1. monoclinic ZrO2, substitutional Ge on the Zr site complexed with substitutional Ge on the Zr site, charge +1, spin 1/2, about Ci symmetry, nucleus: Zr with 7 O at 2.02 to 2.72 Å, 2.72 Å from the atom with the most spin, mean of 2 alike: DD-PBE0 on HSE06 geometries (remark: the isotropic part lacks core polarization) Zr-91 spin-dipolar hyperfine constant A_dip (A∥ = A_iso + 2A_dip) -0.22 MHz